Compound, Space group, System, Theory, Remark, Result
gaseous WSF, -, name: fluorosulfidotungsten, PBE0-D3(BJ)//ωB97X-D3(BJ), "the doublet is spin-contaminated, so the true gap may differ much", electronic energy of the doublet relative to the quartet 0.55 eV
CHC adsorbed on Ni-terminated δ-Ni2Si(100) (axes b < a < c), -, -, rev-vdW-DF2, this method missed its lab check, formation energy (against CH4(g) and H2(g)) 3.24 eV
otherwise H-terminated 4H-SiC(000-1) with bilayer steps, -, "reaction Si2H6(g) → SiH3* + SiH3* (dissociative adsorption; SiH3 goes to the C atom and SiH3 to the Si atom) at an atom of a step's edge and a top atom bonded to it (bare Si and bare C), 2.62 nm² cell", transition-state theory on HSE06-D3(BJ)//r²SCAN+rVV10, r2SCAN+rVV10 missed its lab check on barriers, "log10 of the rate of crossing the barrier in s⁻¹ (from the gas at 1 Torr, per free site, 1100 °C) 4.0; log10 of the rate of crossing the barrier in s⁻¹ (from the gas at 1 Torr, per free site, 1350 °C) 3.6; log10 of the rate of crossing the barrier in s⁻¹ (from the gas at 1 Torr, per free site, 1600 °C) 3.4"
amorphous Ta2O5 with 4.7×10¹⁴ OH/cm², -, "reaction O-H* + MoO2Br2 → O-MoO2Br* + HBr, 1.27 nm² cell, gas at 10 Pa", transition-state theory on HSE06-D3(BJ)//r²SCAN+rVV10, r2SCAN+rVV10 missed its lab check on sticking probabilities; a lower path may exist; includes a surface proton's move; one patch of a glass that a learned potential made; the product isn't quite the equation's; the slab has a lower form; with estimated vibrations, "log10 of the net rate per site in s⁻¹, ignoring competing reactions (150 °C) 4.2; log10 of the net rate per site in s⁻¹, ignoring competing reactions (250 °C) 4.1; log10 of the net rate per site in s⁻¹, ignoring competing reactions (350 °C) 4.1; log10 of the net rate per site in s⁻¹, ignoring competing reactions (450 °C) 4.1"
the gas-phase ion-pair formation e⁻ + WF5(NEt2) → WF5⁻ + NEt2⁺ (rearranged) + e⁻, -, -, B2GP-PLYP-D3(BJ)//ωB97X-D3(BJ), not checked against measurements, thermochemical threshold energy at 0 K 6.19 eV
amorphous SiO2 with 4.1×10¹⁴ OH/cm², -, "MoO2Cl2 adsorbed on a full inhibitor layer of hexamethyldisilazane (bound by SiMe3(NHSiMe3) + H* → SiC3H9* + SiC3H11N; 2.8 per nm²), less one molecule per cell,, 1.45 nm² cell", r²SCAN+rVV10, not checked against measurements; one patch of a glass that a learned potential made; the slab has a lower form, molecular adsorption energy (negative if bound) -0.52 eV
wurtzite GaN, P63mc, "P on N's site next to interstitial N, charge -1, atom: P with 1 N at 1.69 Å and 3 Ga at 2.14 to 2.40 Å, part of the defect", PBEsol ΔSCF on r²SCAN geometries, "such values missed their lab check, which had only other elements", core-level P 2p binding-energy shift (relative to P on Ga's site at charge +2) -6.17 eV
Mo(CH2CHCHCH2)2(ads) → Mo(CH2CHCHCH2)(CH2CHCCH2)(ads) + H(ads) on the Mo(110) surface, -, -, RPBE//rev-vdW-DF2, "the barrier may be far too high, as the path may not begin at the reactant's lowest pose", activation barrier from the adsorbed reactant 0.85 eV
orthorhombic IrSi, Pnma, "freestanding [010]-oriented nanowire, 0.74 nm in diameter,, 10 atoms per repeat, as Ir5Si5", PBEsol on rescaled r²SCAN geometries, "functionals differ widely on its moments; its moments gain little, and may vanish with more k-points", density of states at the Fermi level 0.553 states/(eV atom)
cubic OsSi, Pm-3m, Si-site O, RPBE, not checked against measurements, "formation energy relative to that of O's most stable site (extreme Os-rich limit, where a native defect costs no energy) 0.00 eV; formation energy relative to that of O's most stable site (extreme Si-rich limit, where a native defect costs no energy) 3.64 eV; formation energy relative to that of O's most stable site (chemical potentials midway between their two extremes) 1.76 eV"
amorphous Si2N2O, -, "reaction Si-O + HF → Si-F + H-O of one molecule with one Si-O bond, at one 1.63 Å bond picked for a low transition state, with the attacked Si bonded to 3 O and 1 N, and the leaving O to 2 Si at an angle of 122° to the bond", r²SCAN on r²SCAN+rVV10 geometries, not checked against measurements; a learned potential made the glass, energy of the molecule beside the bond before it reacts (relative to the free gas and the empty glass) -0.42 eV
CH3N(CH)CH3(ads) → CH3N(C)CH3(ads) + H(ads) on the Cu(111) surface, -, -, harmonic transition-state theory on r²SCAN+rVV10//rev-vdW-DF2, the same calculation in rev-vdW-DF2 missed its lab check on barriers, "log10 of the forward rate constant in s⁻¹ (200 °C) 8.2; log10 of the forward rate constant in s⁻¹ (300 °C) 9.0; log10 of the forward rate constant in s⁻¹ (400 °C) 9.6; log10 of the backward rate constant in s⁻¹ (300 °C, per site at unit coverages) 6.6"